DFT results

r²SCAN+rVV10 predicts that Mo(CO)6 adsorbed on a full inhibitor layer of methanesulfonic acid (bound by MeSO3H + OH* → CH3SO3* + H2O; 3.4 per nm²) on OH-terminated amorphous SiO2 (4.1 OH nm⁻²) (1.45 nm² cell) (remark: not checked against measurements; one patch of a glass that a learned potential made; the slab has a lower form) has an adsorption energy of the intact molecule, negative when bound of -0.63 eV.